With rev-vdW-DF2, we obtain for the band of the scissor of CH2 bonded to C and O (mixed with the antisymmetric deformation of CH3 bonded to C; one mode per cell) at the reacting site after the step O-H* + SiMe3(OEt) → O-SiMe2(OEt)* + CH4 on amorphous SiO<sub>2</sub> surface model (OH coverage = 4.1 nm⁻²) (1.5 nm² per periodic cell) (remark: such values missed their lab check in r2SCAN+rVV10; one small patch, and a learned potential made the glass; the product may have lower forms) a ν̃_harm of 1459 1/cm.